DFT results

Task: estimate the DD-PBE0 on HSE06 geometries result for a Cr substitutional on Ti in tetragonal SrTiO$_{3}$ [I4/mcm, No. 140] (charge 0, spin 1, about C1 symmetry, nucleus: Cr with 6 O at 1.80 to 2.01 Å, part of the defect and with the most spin) (remark: not checked against measurements; some of the distortion may be the host's own).
Answer: quadrupole coupling eQVzz/h of ⁵³Cr 26.3 MHz